HSE06 on r2SCAN geometries gives a Ga atom (bonded to 4 O at 1.78 to 1.88 Å) in a-InGaZnO (In:Ga:Zn = 2:2:1) (no defects, quench #5) (remark: such values missed their lab check; a learned potential made the glass) a quadrupole coupling C_Q of ⁷¹Ga of 26.1 MHz.
HSE06 (partly with r2SCAN force constants) + T-matrix and Boltzmann transport gives a Mn-for-Si substitution (Mn_Si) in 4H-SiC (1×10²⁰ defects per cm³ on Si k sites of the 4H polytype, +1 charge state, 2 unpaired electrons each, excluding scattering by free carriers) (remark: the same calculation in r2SCAN missed its lab check on dopants that give free carriers; leaves out scattering by the defect's spin or reorientation; from a small supercell, whose images affect the defect strongly) a mean phonon-defect scattering rate from the mass change alone (2 THz) of 0.070 ns⁻¹, a mean phonon-defect scattering rate from the mass change alone (3 THz) of 0.41 ns⁻¹, a mean phonon-defect scattering rate from the mass change alone (4 THz) of 1.6 ns⁻¹, a mean phonon-defect scattering rate from the mass change alone (6 THz) of 18 ns⁻¹, a mean phonon-defect scattering rate from the mass change alone (8 THz) of 97 ns⁻¹ and a mean phonon-defect scattering rate from the mass change alone (12 THz) of 42 ns⁻¹.
DFT-LDA predicts that a (001) superlattice of perovskite SrTiO3 and CaZrO3 (1 and 1 cation planes in turn, stress-free, space group Pc, pseudocubic axes a ≤ b) (remark: the same calculation in PBEsol on the r2SCAN+rVV10 structure missed its lab check) has an optical permittivity along a of 5.21, an optical permittivity along b of 5.21 and an optical permittivity along c of 5.22.
r2SCAN + dilute-defect thermodynamics gives Al5W (P6322, hexagonal) (off-stoichiometric, +0.2 at.% W) (remark: this method missed its lab check on diffusion in compounds; a lower path may exist; may depend on the cell's size) an effective activation energy at 300 °C of diffusion by the W interstitial, formation plus migration (along c) of 6.09 eV.
B2GP-PLYP-D3(BJ)//ωB97X-D3(BJ) gives the TiCl3(OH2)⁻ + Cl dissociation channel of electron attachment to an isolated TiCl4(OH2) molecule (remark: not checked against measurements) a thermochemical threshold energy at 0 K of 1.74 eV.
a collision-limit estimate on r2SCAN-D4//PBE0-D3(BJ) predicts that the gas-phase reaction Ru(CO)4(N2) → Ru(CO)3(N2) + CO (remark: not checked against measurements) has a log10 of an upper bound on the high-pressure rate constant in s⁻¹ (200 °C) of 4.2, a log10 of an upper bound on the high-pressure rate constant in s⁻¹ (300 °C) of 6.7 and a log10 of an upper bound on the high-pressure rate constant in s⁻¹ (400 °C) of 8.4.
RPBE//r2SCAN+rVV10 gives the reaction Ti(hfac)4* + 4 H* (on O) → Ti vacancy holding 4 H + Ti(hfac)4(g) at a top Ti atom (originally bonded to 5 O) on bare r-TiO2(110) (r = rutile) (1.15 nm² surface cell) (remark: not checked against measurements; crowded by its periodic images; sensitive to the slab's thickness) a desorption energy of the etch product of -3.15 eV.
PBE0-D3(BJ) gives the gas-phase reaction As(vinyl)3 → AsH(vinyl)2 + C2H2 a magnitude of the transition state's imaginary frequency of 813 cm-1, a C-H distance in the transition state (breaking bond) of 2.032 Å, a As-C distance in the transition state (breaking bond) of 1.885 Å and a As-H distance in the transition state (forming bond) of 1.563 Å.
rev-vdW-DF2//r2SCAN+rVV10 gives SnCl4 adsorbed on pristine Si(100) with tilted dimers in a p(2×2) arrangement (1.18 nm² supercell) (remark: this method missed its lab check on desorption; a lower, reacted state exists) a molecular adsorption energy (negative if bound) of -0.58 eV.
r2SCAN+rVV10 predicts that polar orthorhombic (Pca21) ZrO2 with Ce on 6.25% of the cation sites (epitaxially strained to the (111) plane of the polar phase at -1% biaxial strain, in its own lowest-energy orientation, single Zr30Ce2O64 SQS) (remark: not checked against measurements) has an energy relative to the polar Pca21 film of 0.0 meV per formula unit.
r2SCAN molecular dynamics gives one impact of a neutral 25 eV Ar atom on pristine ruthenium (0001) surface (launched straight down at a 0 K slab, toward a spot 0.1 Å from the highest Ru atom, on a line 0.10 Å from a top Ru and 1.48 Å from another Ru 2.0 Å below the top, depths counted down from the highest host atom, negative values lying above it) (remark: one trajectory, not a mean) a kinetic energy of the projectile (at 1.2 fs) of 25.03 eV, a kinetic energy of the projectile (at 7.1 fs) of 24.99 eV, a kinetic energy of the projectile (at 13 fs) of 24.88 eV, a kinetic energy of the projectile (at 19 fs) of 23.81 eV, a kinetic energy of the projectile (at 25.5 fs) of 10.96 eV and a kinetic energy of the projectile (at 28.4 fs) of 1.62 eV.
r2SCAN meta-GGA predicts that an O atom (neighbours Ga at 1.83 Å (which has 3 O), Zn at 1.88 Å (5 O), In at 2.25 Å (6 O); 2.89 Å from the defect) at an O vacancy (charge +1; the missing O was bonded to 2 Ga and 1 Zn; nearest metals Ga at 1.7 Å, Ga at 1.7 Å, Zn at 2.6 Å, Ga at 3.3 Å and Zn at 3.5 Å) in a-InGaZnO (In:Ga:Zn = 1:3:2) (remark: a learned potential made the glass; this form is never the stable one in HSE06) has a net s spin on the atom (in its PAW sphere) of 0.004 electrons and a net p spin on the atom (in its PAW sphere) of 0.046 electrons.